{"compound": "Y2Pt9Sb", "space_group": "No. 123", "method": "optPBE-vdW", "N(E) within ~0.4 eV of E_F [states/eV per atom]": 0.500}
{"compound": "Cu2Ge3O8", "space_group": "C2/m", "system": "(100) surface, 14.4 Å film", "method": "r2SCAN", "remark": "not the ground state", "electron affinity (EA) [eV]": 5.95}
{"compound": "Ca2Hf3ZrIr4", "space_group": "C222", "method": "HSE06", "remark": "doubtful: it includes the strain energy of another functional's geometry", "ΔE_f [eV/atom]": -0.85}
{"compound": "Ca5Mg4Y", "space_group": "P4/mmm", "method": "PET-OMAD-S (machine-learned potential)", "ΔE_f [eV/atom]": -0.03}
{"compound": "CsRbH2Cl4", "space_group": "No. 97", "method": "HSE06", "atomic volume [Å^3/atom]": 29.4}
{"compound": "K2HF", "space_group": "No. 166", "system": "neutral point defect V_K, 52-atom cell", "method": "HSE06", "calculated largest energy gap near the Fermi level [eV]": 4.584, "calculated energy separation between the highest filled and lowest empty states [eV]": 0.000, "total spin moment m_s of the cell [μ_B]": 1, "largest local spin magnetic moment μ_spin [μ_B]": 0.199}
{"compound": "Y2ScGa6(10-10)", "space_group": "No. 191", "system": "12.7 Å film", "method": "PBEsol", "calculated VBM–CBM gap [eV]": 0.00}
{"compound": "Sr2LaRh4Sb3", "space_group": "No. 115", "method": "r2SCAN+SOC", "N(E) within ~0.4 eV of E_F [states/eV per atom]": 0.609}
{"compound": "ZnCdSn6Te8", "space_group": "No. 139", "method": "r2SCAN", "mass density [g/cc]": 6.466, "average nearest-neighbour interatomic distance [Å]": 3.046, "unit-cell parameter a [Å]": 6.277, "lattice constant c [Å]": 24.91, "avg. distance from Cd to its 6 NNs [Å]": 3.124, "avg. distance from Zn to its 6 NNs [Å]": 3.053}
{"compound": "In2Ga4Te5Se", "system": "point defect I_Te (site 3 of 5) in a sheet, 1 in 15", "method": "LDA", "remark": "doubtful", "electron work function [eV]": 3.75}
{"compound": "Fe2Nb2O7", "space_group": "No. 12", "method": "r2SCAN+rVV10", "atomic volume [Å^3/atom]": 13.2}
{"compound": "2H-NbS2", "space_group": "No. 194", "system": "point defect Br_S, 2.78% Br", "method": "vdW-DF-cx", "remark": "doubtful: the cells may differ in a second way, such as a distortion that only some of them made, so their differences needn't come from the stated change", "N(E) within ~0.4 eV of E_F [states/eV per atom]": 0.650}
{"compound": "Ti5NbC2N4", "space_group": "No. 156", "system": "neutral point defect V_N (site 1 of 4), 48-atom cell, from the pure elements", "method": "r2SCAN", "formation energy [eV]": 2.26}
{"compound": "vacancy-ordered double perovskite Cs2TeCl6(111)", "system": "18.1 Å film", "method": "PBEsol", "specific surface energy [J/m^2]": 0.06}
{"compound": "Pt8In2P", "space_group": "No. 65", "system": "point defect Ga_In, 1 in 6", "method": "r2SCAN", "substitution energy [eV]": 0.09}
{"compound": "SiO2", "space_group": "No. 15", "system": "vanadium substituting for silicon (site 1 of 2), 8.33% V", "method": "HSE06", "calculated largest energy gap near the Fermi level [eV]": 2.956, "calculated energy separation between the highest filled and lowest empty states [eV]": 2.956, "total spin moment m_s of the cell [μ_B]": 1, "largest local spin magnetic moment μ_spin [μ_B]": 0.785, "measured": "undoped SiO2 (quartz, P3121): band gap = 9.0 eV (approximate)"}
{"compound": "MgYPt2", "system": "(110) film, about 7 Å thick, with Cd for the outermost Mg", "method": "HSE06", "electron work function [eV]": 3.90}
{"compound": "La2Pd6Sn(10-11)", "space_group": "No. 164", "system": "7.7 Å film", "method": "PBEsol", "N(E) within ~0.2 eV of E_F [states/eV per atom]": 0.421}
{"compound": "ordered Sn0.75Ge0.25C", "space_group": "No. 8", "method": "PET-OMat-S (machine-learned potential)", "atomic volume [Å^3/atom]": 21.7}
{"compound": "AcBr2I(110)", "space_group": "No. 63", "system": "8.9 Å film", "method": "r2SCAN", "specific surface energy [J/m^2]": 0.34}
{"compound": "Fe2MoMn", "space_group": "No. 71", "method": "PBEsol", "N(E) within ~0.4 eV of E_F [states/eV per atom]": 0.852, "spin polarization P close to the Fermi level [%]": 40.10, "isotropic shear modulus μ (Hill approximation) [GPa]": 94.94, "Young's modulus E in the Hill approximation [GPa]": 253.2, "largest local spin magnetic moment μ_spin [μ_B]": 2.596, "ν_VRH": 0.333}
{"compound": "tetragonal SrTiO3", "system": "point defect Sb_Ti, 1 in 8", "method": "HSE06", "remark": "doubtful", "total spin moment m_s of the cell [μ_B]": 0.000, "largest local spin magnetic moment μ_spin [μ_B]": 0.000}
{"compound": "ordered Mg0.125Cd0.875S", "space_group": "No. 156", "system": "point defect Hg_Cd (site 2 of 3), 1 in 14", "method": "r2SCAN-L", "remark": "doubtful: it includes the strain energy of another functional's geometry", "substitution energy [eV]": 1.28}
{"compound": "La2Ru2Ga2C", "system": "(100) film, about 13 Å thick (on the ordered crystal's own axes)", "method": "HSE06", "N(E) within ~0.2 eV of E_F [states/eV per atom]": 0.440}